Calculated properties

SiGeC6 (space group P-4m2), 1/1 SL; r2SCAN; atomic volume: 8.3 Å3/atom
InGaTe2, two-dimensional crystal; vdW-DF-cx (remark: doubtful); ionization energy: 5.26 eV
PtAu (space group P-6m2); PBEsol; density of states within about 0.4 eV of the Fermi energy: 0.619 states/eV per atom
molybdenum(IV) selenide, two-dimensional crystal, two monolayers stacked with a 180° twist, selenium over hollow sites; r2SCAN; ionization energy: 5.27 eV
AgAuY2O4 (space group P-6m2); SevenNet-0 (machine-learned potential); enthalpy of formation: -2.28 eV atom⁻¹
Ca2AsH (space group P4/mmm); SCAN; calculated energy band gap: 0.00 eV
BeSiCS, two-dimensional crystal, 180°-twisted bilayer, S-on-S stacking; PBE+D3(BJ) (remark: doubtful); electron work function: 4.89 eV
CoPtNi2 (space group P2/m); PW91; magnetization M: 0.84 μ_B/atom
HfZrS2Te2 (space group Pm); PBEsol (remark: doubtful: it includes the strain energy of another functional's geometry); enthalpy of formation: -1.22 eV atom⁻¹
CsCl-type CuPd, 1/1 SL; PBE; polarization-averaged intraband plasma energy: 5.702 eV; ρ0λ averaged over transport directions: 9.702 10⁻¹⁶ Ω m²
Al2Ga2P2AsSb (space group C2), 1/1 SL; PET-OMat-S (machine-learned potential); atomic volume: 23.6 Å3/atom
Ga4PAsBi2 (space group Cm); PBEsol; atomic volume: 26.3 Å3/atom
In2PAs (space group P-4m2); LDA; calculated energy band gap: 0.00 eV
Ba6PNBi2 (space group P-3m1), 1 + 1 superlattice; PET-OMat-S+D3(BJ) (machine-learned potential); highest zone-center phonon frequency of the computed cell: 349.4 1/cm
moly disulfide, two-dimensional crystal, double layer, interlayer rotation 180°, S at the Mo top site; PET-OMAD-S+D3(BJ) (machine-learned potential); interlayer binding energy Eb of the two sheets: 0.842 J m⁻²
ZrTi (space group P-6m2), 3/3 SL; revPBE; atomic volume: 20.8 Å3/atom